DFT results

Calculations on Cd3BeS4 in I-42m with HSE06 with spin-orbit coupling where it matters, averaged at 300 K, over all directions yield an average effective mass of holes with the HSE06 hybrid functional of 0.96 m_0.
With r2SCAN+rVV10, we obtain for RaSr3Zr4O12 in I4mm a mean atomic volume of 14 Å3/atom.
With r2SCAN+rVV10, we obtain for Ti3GeN in Cmcm a G-modulus of 109 GPa and an E-modulus of 273 GPa.
With r²SCAN, we obtain for the (100) Fe2Co13 surface in C2/m a surface energy of 2.7 J/m².
Calculations on the (111) L12 ScIr3 surface with RPBE yield an E_ad of O using RPBE of -0.27 eV, an E_ad of N using RPBE of -1.29 eV and a RPBE adsorption energy difference E_ads(N) − E_ads(O) of -1.019 eV.
With r2SCAN+rVV10, we obtain for a neutral Cd vacancy in Cd5TeSe4 in P3m1 a change in net magnetic moment per vacancy of 0.00 μB.
Calculations on Sc5SbSe4 in Immm with r²SCAN yield a net spin moment of 0.0 μB/atom.
With DD-r2SCANH with spin-orbit coupling, we obtain for Mg2HgS3 in Cmc2_1 a DD-r²SCANH direct–fundamental gap difference E_g,dir − E_g of 0.00 eV.